HSE06 on r²SCAN+rVV10 geometries predicts that a free-standing (100) film of 6 cation layers cut from antipolar orthorhombic (Pbca) ZrO2 (indexed on a 10.1 × 5.3 × 5.1 Å cell, with 1 HF taken up on each face per 27 Å² cell) (remark: not checked against measurements; the bare film is only metastable; sensitive to the arrangement of H) has a change in ionization potential relative to the bare film (from the bulk VBM, averaged over both surfaces) of 0.61 eV. r²SCAN with HSE06 band edges predicts that the point defect As_i in cubic AlGa3P4 (P-43m) (chemically ordered alloy, growth conditions giving the lowest formation energy, Δμ(As) = 0 eV with respect to elemental As) (remark: a lower state may be missing; not checked against measurements) has a defect formation energy ΔH_D,q (q = +2, E_F = E_V) of 2.95 eV, a defect formation energy ΔH_D,q (q = 0, E_F = E_V) of 4.27 eV and a defect formation energy ΔH_D,q (q = -1, E_F = E_V) of 5.53 eV. PBEsol ΔSCF on HSE06 geometries predicts that an N atom (bonded to 1 C at 1.55 Å and 2 Si at 1.78 to 1.80 Å; bonded to the added C; 0.9 Å into the 4H-SiC from the interface) at C on Si's site (charge 0; 0.9 Å into the 4H-SiC from the interface) in a stack of nitrided SiO2 on the (11-20) face of 4H-SiC (remark: atoms' shifts narrowly missed their lab check; one small model of the interface) has a N 1s binding energy shift with respect to the same atom without the defect of 0.34 eV, an initial-state contribution to the N 1s core-level shift relative to the same atom without the defect of 0.43 eV and a final-state contribution to the N 1s core-level shift relative to the same atom without the defect of -0.09 eV. PW6B95-D3(BJ)//ωB97X-D3(BJ) predicts that the addition VOCl3(g) + Si2H6(g) → V(SiH3O)(SiH3)Cl3(g) (remark: not checked against measurements) has a ΔH‡(298 K) relative to separated reactants on the singlet surface of 97.8 kJ mol⁻¹. HSE06 on r²SCAN geometries gives Fd-3m Si_(1−x)S_x with x = 1.56% (7.7×10²⁰ substitutional S atoms per cm³) (periodic charge-neutral doping, pristine r2SCAN lattice constants, SOC not included) (remark: not checked against measurements; its carriers are neither clearly free nor bound) a calculated average in-gap impurity band energy relative to the VBM of 1.02 eV, a calculated lowest energy of the dopant-induced band in the gap, referenced to the top of the valence band of 0.60 eV, a calculated maximum energy of the in-gap impurity band (IB), referenced to E_v of 1.16 eV, an occupancy of the in-gap impurity band of 100 %, a S character of the in-gap impurity band of 15 % and a fraction of the in-gap impurity band localized on the nearest neighbors of S of 36 %. DFT-PBEsol predicts that interstitial F at the Σ5 (310)[001] symmetric tilt grain boundary in rock-salt TiN (solute concentration at the boundary of 1 atom/0.57 nm²) (remark: not checked against measurements) has a solute-induced change in the work of separation per solute atom in the Rice-Wang model, lowest-energy site on either fracture surface (negative = embrittling) of -2.49 eV. optB88-vdW//rev-vdW-DF2 predicts that the reaction SiH3Cl* → SiH3* + Cl* on Si-terminated TaSi2(10-12) precovered with 7.9 CH3 per nm² (1.53 nm² cell) (remark: the same calculation in rev-vdW-DF2 missed its lab check on clean surfaces' barriers; the surface itself rearranges; the layer has a lower arrangement that the search missed; the barrier may be far too high, as the path may not begin at the reactant's lowest pose; the saddle has no imaginary mode on a rigid slab; further bonds break past the saddle) has a reverse barrier height, E_b,rev, from products at infinite separation on the surface of 1.80 eV. r²SCAN-D4//ωB97X-D3(BJ) gives the addition WOF4(g) + HBr(g) → W(OH)BrF4(g) (remark: not checked against measurements) a ΔH of reaction at 298 K of -12.2 kJ mol⁻¹. RPBE//r²SCAN+rVV10 gives the etch step (*N)(*O)2Si(NH2) + HF(g) → (*N)(*O)SiF(NH2) + *OH (HF breaking the Si-O back bond) on NH2/OH/NH-terminated a-Si2N2O (1.7, 3.4 and 3.4 groups/nm², respectively) (central Si with r(Si–O) = 1.63, 1.64 Å and r(Si–N) = 1.71, 1.72 Å before reaction, scissile bond 1.63 Å, A_cell = 1.18 nm²) (remark: not checked against measurements; its edge-sharing tetrahedra may be unusually reactive; one patch of a glass that a learned potential made; one site of one small amorphous model; the surface is metastable, as it has a lower form) an energy of the product state with respect to the non-interacting reactants of 0.14 eV. RPBE//rev-vdW-DF2 predicts that SiH3SiH2SiH2 adsorbed on the Ni/Si-terminated (111) surface of NiSi precovered with 1.9 dmap per nm² (1.54 nm² cell, dmap: 1-dimethylamino-2-propoxide) (remark: the same calculation in rev-vdW-DF2 missed its lab check on clean surfaces; the layer has a lower arrangement that the search missed) has an E_form using SiH4 gas and H2 gas as references of -0.59 eV. DFT (r2SCAN) gives a Zn atom (with a share of the trapped electrons; neighbours O at 1.93, 2.00 and 2.05 Å; nearest metal Zn at 2.43 Å; 4.16 Å from the defect) at interstitial H (charge -1; as a hydroxyl; nearest metals Zn at 2.4 Å, Zn at 2.4 Å, Zn at 2.5 Å, Zn at 2.6 Å and Zn at 2.6 Å) in amorphous In-Zn-O with In:Zn = 1:5 (remark: a learned potential made the glass; it may ionize in a larger cell; metals trap two of the electrons, and in HSE06 such forms are almost never as stable as charge +1; includes a lasting rearrangement of the glass) a n_s(defect) − n_s(no defect) within the same atom's sphere of 0.09. DFT (r2SCAN) predicts that interstitial N next to a vacancy of Ni in Ni5Al3 (Cmmm) (vacancy on the 4e Ni site, with the a axis shorter than b) has a ΔV_rel, 192-site supercell of 3.8 Å^3, a shortest defect–Ni distance of 1.84 angstrom, a distance from the N defect atom to the center of the vacant site of 1.51 angstrom and a Bader charge of the N defect atom of -2.05 e. r²SCAN+rVV10 gives a short-circuited TaN(111)/Hf0.5Zr0.5O2(001)/TaN(111) capacitor with a polar Pca2_1 film and Ta-terminated electrodes (10 cation monolayers, chemically ordered, rocksalt TaN epitaxially strained to the ferroelectric, atomically sharp interfaces, monodomain, P referenced to the Fm-3m fluorite phase) (remark: not checked against measurements; an electrode reconstructed) a film-center-to-bulk ratio of out-of-plane polarization of 110 %. DFT (r2SCAN) gives Ar interstitial migration in MgO (path: the lowest for long-range travel, charge 0) (remark: a rival form or path lies close; not checked against measurements) a pressure derivative of the migration barrier, dE_m/dP of 1.3 Å^3, a dE_m/dε for in-plane biaxial strain, (001) plane (ε > 0 in tension, min. over orientations) of -404 meV/%, a rate of change of the diffusion barrier with equibiaxial tensile strain in the (001) plane, highest value over orientations of 174 meV/%, a smallest signed change in migration barrier per unit tensile strain over all orientations, uniaxial stress along [110] of -235 meV/% and a maximum strain derivative of the migration barrier over orientations, uniaxial stress along [110] (tensile strain positive) of 83 meV/%. r²SCAN+rVV10 gives the etch step (*O)ZrF3 + H2O(g) → *OH + ZrF3(OH)(g) (H2O breaking the last Zr-O back bond; once the site has reacted with 2 HF; Zr in place of the reacting Si atom; the site also has a dative bond to *OH) on α-cristobalite SiO2(101) with 4.9 single silanols per nm² (1.63 nm² cell) (remark: the saddle may be that of another motion) a zero-point correction to the activation barrier (from an intermediate) of -0.03 eV and a change in zero-point energy from the separated reactants to the transition state of 0.07 eV. r²SCAN+rVV10 predicts that the reaction Co(CO)3(NO) → Co(CO)2(NO)* + CO (neutral ligand's displacement) on β-Si3N4 (0001) surface with NH2 and NH densities of 6.0 and 6.0 nm⁻², respectively (A = 1.50 nm² per surface cell) (remark: not checked against measurements; a higher saddle may lie on the way) has an activation energy from the adsorbed state of 1.10 eV, an E_TS − E(separated reactants) of 0.67 eV, a reverse barrier from the adsorbed products of 0.63 eV and an overall energy barrier including desorption (largest rise from any state to a later one) of 1.10 eV. transition-state theory on r²SCAN on r²SCAN+rVV10 geometries gives one NO molecule in amorphous SiO2 with one OH group to six Si (modelled as Si36O75H6) (remark: not checked against measurements; the glass is a bond-switching model; the search can miss sites where the gas takes an electron or reacts; uncertain by an order of magnitude or more; a real film may be far more permeable; in some cells the top is approximate, as no saddle converged, or what the saddle joins is unconfirmed) a log10 permeability in mol/(m s Pa) at 25 °C (dilute-gas limit, median of 5 cells) of -28.5, a log10 permeability in mol/(m s Pa) at 200 °C (dilute-gas limit, median of 5 cells) of -23.6 and a log10 permeability in mol/(m s Pa) at 400 °C (dilute-gas limit, median of 5 cells) of -21.0. r²SCAN+rVV10 predicts that As-doped layered hexagonal AlN, held flat, with As on 8.33% of anion sites (no external stress, supercell composition Al48N44As4) (remark: not checked against measurements) has a unit-cell edge length a of 3.444 angstrom and a c-axis lattice parameter of 4.074 angstrom. optB86b-vdW gives a bilayer of WSiGeN4 (N-Ge-N-W-N-Si-N from the bottom) on WSi2N4 in AbBcBbA BcCaCcB stacking (anion positions in capital letters, lowest plane first, strained to remove the lattice mismatch) (remark: not checked against measurements) a VBM energy with the top-side vacuum level set to zero of -4.552 eV and a conduction band minimum relative to the top vacuum level of -3.363 eV. G0W0@ωB97X-D3(BJ)//ωB97X-D3(BJ) gives gaseous CClI2 (name: chlorodiiodomethyl radical) (remark: not checked against measurements) a binding energy of the occupied level numbered 7 from the HOMO, degenerate sets counted once of 11.5 eV, a binding energy of the occupied level numbered 8 from the HOMO, degenerate sets counted once of 13.3 eV, a binding energy of the occupied level numbered 9 from the HOMO, degenerate sets counted once of 14.2 eV, a binding energy of the occupied level numbered 10 from the HOMO, degenerate sets counted once of 14.4 eV, a binding energy of the occupied level numbered 11 from the HOMO, degenerate sets counted once of 14.6 eV and a binding energy of the occupied level numbered 12 from the HOMO, degenerate sets counted once of 14.7 eV. rev-vdW-DF2//r²SCAN+rVV10 predicts that the etch step *Ga + *SbH2 + HF(g) → *Ga-F + SbH3(g) (HF turning SbH2 into SbH3; once the site has reacted with 2 HF) on unpassivated GaSb(110) surface (surface area of 1.58 nm² per cell) (remark: not checked against measurements; other bonds change too; the reference surface relaxed to a lower form) has an overall reaction energy at the most favorable site found, separated reactants to separated products of 0.04 eV. DFT (LDA) predicts that rock salt AlN with C on 4.17% of the anion sites and O on 4.17% of the anion sites (no external stress, supercell composition Al48C2N44O2) (remark: the same calculation in HSE06 missed its lab check) has a calculated band gap E_g (counting any defect levels) of 4.3 eV. DFT (r2SCAN) predicts that an O atom (bonded to 3 In; 2.53 Å from the defect) at interstitial H (charge -1; as H on metal; nearest metals In at 1.7 Å, In at 2.0 Å, In at 3.1 Å, In at 3.5 Å and Ga at 3.7 Å) in amorphous In-Ga-Zn oxide (In:Ga:Zn = 10:1:1) (remark: not checked against measurements; a learned potential made the glass; usually not the lowest form at this charge; without the cell's charged background, about 0.2 eV higher per unit of positive charge; with the core hole its sign may differ) has an initial-state O 1s core-level shift (CLS) from the mean O binding energy in the defect-free film of -0.74 eV and a ΔE_B(O 1s, initial state) with respect to the same site in the defect-free cell of -0.23 eV. RPBE//rev-vdW-DF2 gives the reaction AlH3(N(CH3)3)* → AlH2(N(CH3)3)* + H* on Al-terminated γ-TiAl(110) precovered with 3.7 N(CH3)2 per nm² (1.37 nm² cell) (remark: the layer rearranges into a higher form than its reference, and a lower one may exist) a transition-state energy referenced to the vapor-phase reactant of 0.30 eV and a ΔE_a,app (covered − clean), with gas-phase reference states of 1.04 eV. binary-encounter-Bethe (BEB) theory on G0W0 levels//ωB97X-D3(BJ) predicts that gaseous ZrF4(C2H4) (name: (ethylene)tetrafluorozirconium) (remark: not checked against measurements) has a rate coefficient for ionization by electron impact (Maxwell–Boltzmann distribution, k_BT_e = 2 eV) of 7.4e-17 m³/s, a rate coefficient for ionization by electron impact (Maxwell–Boltzmann distribution, k_BT_e = 3 eV) of 9.9e-16 m³/s, a rate coefficient for ionization by electron impact (Maxwell–Boltzmann distribution, k_BT_e = 5 eV) of 9.5e-15 m³/s and a rate coefficient for ionization by electron impact (Maxwell–Boltzmann distribution, k_BT_e = 10 eV) of 6.6e-14 m³/s. r²SCAN+rVV10 predicts that a 5-atom Pd cluster on bare Si(100), with buckled dimers (p(2×2)) (lowest form found, unreacted with the surface) (remark: this method missed its lab check; rests on an intact structure that is metastable against reacting with the surface; the flat form isn't level) has an energy released per atom on forming the adsorbed cluster from free gas-phase atoms (positive if exothermic) of 4.54 eV and a reaction energy for dissociation into adsorbed fragments of 3 and 2 atoms of 0.73 eV. r²SCAN+rVV10 on rescaled r²SCAN geometries gives the point defect N_i in hexagonal Si2V (P6_222) (in 1 bar NH3 + 1 bar H2, provided no compound precipitates) (remark: not checked against measurements) a log₁₀ c_eq (dissolved N atoms per host atom, T = 100 °C) of -30.7, a log₁₀ c_eq (dissolved N atoms per host atom, T = 400 °C) of -16.6 and a log₁₀ c_eq (dissolved N atoms per host atom, T = 800 °C) of -9.9. DFT (r2SCAN) predicts that a Ga atom (bonded to 6 O; 3.96 Å from the defect) at an O vacancy holding one H (charge +1; as H on metal; the missing O was bonded to 2 Ga and 1 Zn; nearest metals Ga at 1.7 Å, Zn at 2.2 Å, Ga at 2.9 Å, Ga at 3.0 Å and Zn at 3.3 Å) in amorphous indium gallium zinc oxide with an atomic ratio of In:Ga:Zn = 1:2:1 (remark: not checked against measurements; a learned potential made the glass; includes a lasting rearrangement of the glass; without the cell's charged background, about 0.2 eV higher per unit of positive charge; with the core hole its sign may differ) has an initial-state Ga 1s core-level shift (CLS) from the mean Ga binding energy in the defect-free film of -0.34 eV and a ΔE_B(Ga 1s, initial state) with respect to the same site in the defect-free cell of -0.14 eV. G0W0@ωB97X-D3(BJ)//ωB97X-D3(BJ) predicts that gaseous GeMe3(dmp) (name: (3-dimethylaminopropyl)trimethylgermane) has a binding energy of the occupied level numbered 1 from the HOMO, degenerate sets counted once of 8.5 eV, a binding energy of the occupied level numbered 2 from the HOMO, degenerate sets counted once of 9.7 eV, a binding energy of the occupied level numbered 3 from the HOMO, degenerate sets counted once of 10.2 eV, a binding energy of the occupied level numbered 4 from the HOMO, degenerate sets counted once of 11.8 eV, a binding energy of the occupied level numbered 5 from the HOMO, degenerate sets counted once of 12.3 eV and a binding energy of the occupied level numbered 6 from the HOMO, degenerate sets counted once of 13.1 eV. r²SCAN+rVV10 predicts that interstitial oxygen near the interface between amorphous HfO2 and monolayer WS2 (depth of 3.7 Å in amorphous HfO2 from interface 2, 2 Hf neighbor(s) in charge state 0, 4 Hf neighbor(s) in charge state -2) (remark: one site in one model; includes a wider rearrangement of the stack; the defect moves or rebonds away from this site; its depth differs with its charge; the same calculation in HSE06 missed its lab check) has a (0/-2) charge transition level above the VBM of monolayer WS2 of 0.41 eV. ωB97M-V//r²SCAN+rVV10 gives the reaction OH* + AcOH → OAc* + H2O (surface group's replacement) on hydroxylated β-Ga2O3(010), with 5.8 terminal OH and 5.8 bridging OH per nm² (1.37 nm² cell) (remark: not checked against measurements) an activation energy from the adsorbed state of 0.02 eV, an E_TS − E(separated reactants) of -1.27 eV, a reverse barrier from the adsorbed products of 0.01 eV and an overall energy barrier including desorption (largest rise from any state to a later one) of 0.60 eV. PBEsol ΔSCF on r²SCAN+rVV10 geometries gives a surface Zn atom (bonded to 4 O; 1.2 Å below the adsorbate-free surface's top heavy atom; one of 4 alike) beside reacted SiH2Cl2 (split into ClH2Si (on O) and Cl (on Zn)) on hydroxylated wz-ZnO(0001) (5.6 μ-OH nm⁻²) (at a coverage of 0.92/nm²) (remark: its lab check passed, but had no case like this; the slab has an unscreened polarization field; the slab's own field lowers the top's lines by roughly 0.2 eV against the substrate's; other products may be lower) a Zn 2p3/2 core-level shift with respect to the substrate line of 0.26 eV.